Calculated properties

| Formula | Case | Theory | Remark | net Hf growth per cycle at 100 °C [atoms/nm²] | net Si growth per cycle at 100 °C [atoms/nm²] | net Hf growth per cycle at 200 °C [atoms/nm²] | net Si growth per cycle at 200 °C [atoms/nm²] |
|---|---|---|---|---|---|---|---|
| HfSi by thermal ALD from HfI₄ (first pulse), SiCl₄ (second pulse) and H₂ (third pulse) on the Si-terminated HfSi(210) surface (axes b < c < a) | doses: 10 Pa for 2 s then 100 Pa for 10 s then 100 Pa for 10 s, with 5 s purges | a mean-field microkinetic model on rev-vdW-DF2 (worse than guessing on published processes) | this model missed its lab check; some by-products' volatility is assumed; whether it grows is reversed if a metal atom can join or leave the film with one halogen; no growth of HfSi; that may be false, as this functional puts deposition too far uphill | 0.00 | 0.00 | 0.00 | 0.032 |